With DFT (r2SCAN), we obtain for the (001) surface of HfMoTc (Imma) a surface energy γ of 2.9 J m⁻².

With DFT (LDA), we obtain for the (107) surface of Sc3Ag4Al4 (Immm) a surface energy γ of 1.4 J m⁻².

With DFT (r2SCAN), we obtain for the (100) surface of ZnBeO2 (Pna21) a surface energy γ of 1.2 J m⁻².

Calculations on the orthorhombic ThSc₃Sb₄ (201) surface (Cmmm) with r²SCAN+rVV10 yield a surface energy γ of 0.7 J m⁻².

Calculations on the tetragonal Nb₃B₂ (100) surface (P4/mbm) with DFT (r2SCAN) yield a surface energy γ of 3.3 J m⁻².

Calculations on the cubic Mn₁₂Fe₁₇ (110) surface (I4̄3m) with DFT (r2SCAN) yield a surface energy γ of 2.1 J m⁻².

With DFT (r2SCAN), we obtain for the tetragonal Fe₃Ni₄ (112) surface (I4/mmm) a surface energy γ of 2.3 J m⁻².

With DFT-PBEsol, we obtain for the (001) surface of Hf2Si (I4/mcm) a surface energy γ of 2.5 J m⁻².

With DFT (r2SCAN), we obtain for the rhombohedral Cu₄SnP₁₀ (101̄7) surface (R3m) (remark: perhaps lowered by a distortion) a surface energy γ of 0.8 J m⁻².

Calculations on the rhombohedral Hf₂V₃Co (112̄3) surface (R3̄m) (no spin) with DFT (r2SCAN) yield a surface energy γ of 2.6 J m⁻².

With DFT (r2SCAN), we obtain for the orthorhombic CuGeAsSe (011) surface (Pmn2₁) a surface energy γ of 0.5 J m⁻².

Calculations on the eta-Ti₃Zn₃O (110) surface with DFT (r2SCAN) yield a surface energy γ of 1.9 J m⁻².

With r²SCAN+rVV10, we obtain for the tetragonal Hf₂GaSb₃ (112) surface (P4̄m2) a surface energy γ of 1.3 J m⁻².

With RPBE, we obtain for the orthorhombic In₃Te (011) surface (Imma) (remark: perhaps lowered by a distortion) a surface energy γ of 0.1 J m⁻².

Calculations on the tetragonal pentavanadium trisilicide (301) surface (I4/mcm) with DFT-PBEsol yield a surface energy γ of 2.9 J m⁻².

Calculations on the monoclinic Hg₁₂Cd₁₁CrO₂₄ (010) surface (C2/m) with DFT (r2SCAN) yield a surface energy γ of 0.6 J m⁻².

With r²SCAN+rVV10, we obtain for the orthorhombic Ag₂SnTeSe₂ (010) surface (Cmc2₁) (remark: perhaps lowered by a distortion) a surface energy γ of 0.3 J m⁻².

With DFT (r2SCAN), we obtain for the triclinic Y₈Sc₇CrO₂₄ (11̄0) surface (P1̄) a surface energy γ of 1.5 J m⁻².

With DFT (r2SCAN), we obtain for the monoclinic In₃PTe₃ (100) surface (Cm) a surface energy γ of 0.3 J m⁻².

Calculations on the (001) surface of PbLaO (P4/nmm) with DFT (r2SCAN) yield a surface energy γ of 0.7 J m⁻².

Calculations on the (101) surface of Ag16Mg8Ge7SiO32 (I-4) with DFT (r2SCAN) yield a surface energy γ of 0.9 J m⁻².

With r²SCAN+rVV10, we obtain for the (20-25) surface of α-Hg (R-3m) a surface energy γ of 0.5 J m⁻².

Calculations on the monoclinic Li₃AgZn (101̄) surface (P2₁/m) with DFT (r2SCAN) yield a surface energy γ of 0.6 J m⁻².

With DFT (r2SCAN), we obtain for the monoclinic Lu₆N₅ (101̄) surface (C2/m) a surface energy γ of 1.3 J m⁻².